DFT results

Formula, Symmetry, Theory, Remark, Result, experimental value
CoGe2, #225, DFT-LDA, without LO-TO splitting, highest phonon wavenumber at q = 0 (without LO–TO splitting) 223 cm-1, -
Cs2Ga2As2O, #12, r2SCAN+rVV10, -, formation energy per atom -1.02 eV/atom, -
LiTiRuP, F-43m, DFT-LDA, -, me* 0.62 mₑ, -
B1 CaO, -, HSE06 hybrid DFT, -, calculated E_gap 5.32 eV, band gap = 6.9 eV (rocksalt)